{"formula": "Ca4Al2Ge2AsP", "sg": "Pm", "case": "on the lattice of Sr4Al2Ge2AsP", "xc": "r2SCANh", "absorption edge at α = 10 μm⁻¹ [eV]": 1.420, "589 nm reflectivity [%]": 33.94, "589 nm refractive index": 3.469, "193 nm refractive index": 1.215, "optical extinction coefficient at a wavelength of 193 nm": 2.016}
{"formula": "SiO2", "sg": "P6322", "case": "-1.6% uniaxial strain along [11-20]", "experiment": "unstrained SiO2 (amorphous, fused silica glass): refractive index 1.458 (at 589 nm)", "xc": "DSH", "absorption edge at α = 10 μm⁻¹ [eV]": 12.63, "589 nm reflectivity [%]": 2.297, "589 nm refractive index": 1.357, "optical extinction coefficient at a wavelength of 589 nm": 0.000, "193 nm refractive index": 1.395, "optical extinction coefficient at a wavelength of 193 nm": 0.000}
{"formula": "InGa4AlN6", "sg": "P3", "case": "-1% uniaxial strain along [0001]", "xc": "r²SCAN", "absorption edge at α = 10 μm⁻¹ [eV]": 3.810, "589 nm reflectivity [%]": 18.03, "589 nm refractive index": 2.476, "optical extinction coefficient at a wavelength of 589 nm": 0.002, "193 nm refractive index": 2.728, "optical extinction coefficient at a wavelength of 193 nm": 1.096}
{"formula": "Ta2O5", "sg": "Pnma", "case": "on the lattice of V2O5", "experiment": "unstrained Ta2O5 (phase not stated): refractive index 2.28 (at 400 nm)", "xc": "LC-ωPBE", "absorption edge at α = 10 μm⁻¹ [eV]": 10.81, "589 nm reflectivity [%]": 7.630, "589 nm refractive index": 1.763, "optical extinction coefficient at a wavelength of 589 nm": 0.000, "193 nm refractive index": 1.871, "optical extinction coefficient at a wavelength of 193 nm": 0.000}
{"formula": "CdSnZn2O4", "sg": "P2/m", "xc": "vdW-DF2", "absorption edge at α = 10 μm⁻¹ [eV]": 1.698, "589 nm reflectivity [%]": 27.05, "589 nm refractive index": 2.998, "optical extinction coefficient at a wavelength of 589 nm": 0.675, "193 nm refractive index": 1.850, "optical extinction coefficient at a wavelength of 193 nm": 1.167}
{"formula": "GaSe", "sg": "Pnnm", "experiment": "GaSe (phase not stated): refractive index 3 (at 514 nm, coarsely rounded value)", "xc": "GGA-PBEsol", "absorption edge at α = 10 μm⁻¹ [eV]": 1.677, "589 nm reflectivity [%]": 44.77, "589 nm refractive index": 4.610, "optical extinction coefficient at a wavelength of 589 nm": 1.385, "193 nm refractive index": 1.418, "optical extinction coefficient at a wavelength of 193 nm": 2.352}
{"formula": "Mg2FeH6", "sg": "Fm-3m", "xc": "r²SCAN", "absorption edge at α = 10 μm⁻¹ [eV]": 3.676, "589 nm reflectivity [%]": 15.93, "589 nm refractive index": 2.329, "optical extinction coefficient at a wavelength of 589 nm": 0.000, "193 nm refractive index": 2.634, "optical extinction coefficient at a wavelength of 193 nm": 1.473}
{"formula": "HgSnSeTe", "sg": "P63mc", "xc": "N12-SX", "absorption edge at α = 10 μm⁻¹ [eV]": 1.743, "589 nm reflectivity [%]": 36.43, "589 nm refractive index": 3.713, "optical extinction coefficient at a wavelength of 589 nm": 1.072, "193 nm refractive index": 1.403, "optical extinction coefficient at a wavelength of 193 nm": 2.155}
{"formula": "RuO4", "sg": "C2/c", "xc": "HSE06+D3(BJ)", "absorption edge at α = 10 μm⁻¹ [eV]": 3.674, "589 nm reflectivity [%]": 18.22, "589 nm refractive index": 2.490, "optical extinction coefficient at a wavelength of 589 nm": 0.000, "193 nm refractive index": 2.797, "optical extinction coefficient at a wavelength of 193 nm": 1.351}
{"formula": "Ca4HfPtO8", "sg": "P2/m", "case": "-1.5% biaxial strain in the (010) plane", "xc": "GGA-PBEsol", "absorption edge at α = 10 μm⁻¹ [eV]": 3.388, "589 nm reflectivity [%]": 16.74, "589 nm refractive index": 2.385, "optical extinction coefficient at a wavelength of 589 nm": 0.021, "193 nm refractive index": 2.209, "optical extinction coefficient at a wavelength of 193 nm": 1.095}
{"formula": "BeZnSn2As4", "sg": "I-42m", "xc": "HLE17", "absorption edge at α = 10 μm⁻¹ [eV]": 1.674, "589 nm reflectivity [%]": 40.70, "589 nm refractive index": 3.900, "optical extinction coefficient at a wavelength of 589 nm": 1.515, "193 nm refractive index": 1.327, "optical extinction coefficient at a wavelength of 193 nm": 2.350}
{"formula": "H6VO3F3", "sg": "R3m", "xc": "r²SCAN", "absorption edge at α = 10 μm⁻¹ [eV]": 5.629, "589 nm reflectivity [%]": 4.253, "589 nm refractive index": 1.520, "optical extinction coefficient at a wavelength of 589 nm": 0.000, "193 nm refractive index": 1.561, "optical extinction coefficient at a wavelength of 193 nm": 0.128}
{"formula": "Ca3PSb", "sg": "Pmmn", "xc": "WC", "absorption edge at α = 10 μm⁻¹ [eV]": 1.617, "589 nm reflectivity [%]": 41.10, "589 nm refractive index": 4.090, "optical extinction coefficient at a wavelength of 589 nm": 1.367, "193 nm refractive index": 1.121, "optical extinction coefficient at a wavelength of 193 nm": 1.777}
{"formula": "CrSn2O6", "sg": "P42/mnm", "case": "-2.4% uniaxial strain along [110]", "xc": "LAK", "absorption edge at α = 10 μm⁻¹ [eV]": 1.480, "589 nm reflectivity [%]": 10.74, "589 nm refractive index": 1.851, "optical extinction coefficient at a wavelength of 589 nm": 0.408, "193 nm refractive index": 1.816, "optical extinction coefficient at a wavelength of 193 nm": 1.082}
{"formula": "MnSO4", "sg": "C2/c", "xc": "HSE", "remark": "not the ground state", "absorption edge at α = 10 μm⁻¹ [eV]": 7.918, "589 nm reflectivity [%]": 5.429, "589 nm refractive index": 1.608, "optical extinction coefficient at a wavelength of 589 nm": 0.000, "193 nm refractive index": 1.760, "optical extinction coefficient at a wavelength of 193 nm": 0.001}
{"formula": "ordered Ba0.5Sr0.5O2", "sg": "C2/m", "xc": "GW (G0W0 from HSE06)", "absorption edge at α = 10 μm⁻¹ [eV]": 6.925, "589 nm reflectivity [%]": 7.579, "589 nm refractive index": 1.760, "optical extinction coefficient at a wavelength of 589 nm": 0.000, "193 nm refractive index": 2.036, "optical extinction coefficient at a wavelength of 193 nm": 0.036}
{"formula": "Fr2TeCl6", "sg": "Fm-3m", "case": "+1.6% biaxial strain in the (110) plane", "xc": "GGA-PBEsol", "absorption edge at α = 10 μm⁻¹ [eV]": 2.939, "589 nm reflectivity [%]": 15.10, "589 nm refractive index": 2.271, "optical extinction coefficient at a wavelength of 589 nm": 0.000, "193 nm refractive index": 1.433, "optical extinction coefficient at a wavelength of 193 nm": 0.138}
{"formula": "Sn2MgO3", "sg": "Pmn21", "xc": "r2SCANh", "absorption edge at α = 10 μm⁻¹ [eV]": 2.489, "589 nm reflectivity [%]": 20.07, "589 nm refractive index": 2.623, "optical extinction coefficient at a wavelength of 589 nm": 0.002, "193 nm refractive index": 1.645, "optical extinction coefficient at a wavelength of 193 nm": 0.895}
{"formula": "Rb2Na2Li2SbP", "sg": "Pm", "xc": "B1WC", "absorption edge at α = 10 μm⁻¹ [eV]": 2.383, "589 nm reflectivity [%]": 26.01, "589 nm refractive index": 3.059, "optical extinction coefficient at a wavelength of 589 nm": 0.250, "193 nm refractive index": 0.910, "optical extinction coefficient at a wavelength of 193 nm": 1.187}
{"formula": "Mg2Zn2SSe3", "sg": "P-421m", "xc": "r²SCAN", "absorption edge at α = 10 μm⁻¹ [eV]": 3.818, "589 nm reflectivity [%]": 17.42, "589 nm refractive index": 2.433, "optical extinction coefficient at a wavelength of 589 nm": 0.000, "193 nm refractive index": 2.279, "optical extinction coefficient at a wavelength of 193 nm": 1.873}
{"formula": "LiAgCrO4", "sg": "I-4", "case": "+3.6% uniaxial strain along [001], other dimensions held", "xc": "r²SCAN", "absorption edge at α = 10 μm⁻¹ [eV]": 2.019, "589 nm reflectivity [%]": 28.16, "589 nm refractive index": 3.086, "optical extinction coefficient at a wavelength of 589 nm": 0.699, "193 nm refractive index": 1.776, "optical extinction coefficient at a wavelength of 193 nm": 0.870}
{"formula": "BeHgCdS3", "sg": "Imm2", "case": "on the lattice of BeHgZnS3", "xc": "GGA-PBEsol", "absorption edge at α = 10 μm⁻¹ [eV]": 2.541, "589 nm reflectivity [%]": 25.34, "589 nm refractive index": 3.013, "optical extinction coefficient at a wavelength of 589 nm": 0.197, "193 nm refractive index": 2.723, "optical extinction coefficient at a wavelength of 193 nm": 1.985}
{"formula": "Mg2WO5", "sg": "Cmcm", "xc": "GGA-PBEsol", "absorption edge at α = 10 μm⁻¹ [eV]": 3.575, "589 nm reflectivity [%]": 14.45, "589 nm refractive index": 2.226, "optical extinction coefficient at a wavelength of 589 nm": 0.000, "193 nm refractive index": 1.376, "optical extinction coefficient at a wavelength of 193 nm": 0.752}
{"formula": "PbHg2S3", "sg": "Cc", "case": "on the lattice of CdHg2S3", "xc": "GGA-PBEsol", "absorption edge at α = 10 μm⁻¹ [eV]": 1.814, "589 nm reflectivity [%]": 36.66, "589 nm refractive index": 3.903, "optical extinction coefficient at a wavelength of 589 nm": 0.779, "193 nm refractive index": 1.343, "optical extinction coefficient at a wavelength of 193 nm": 1.924}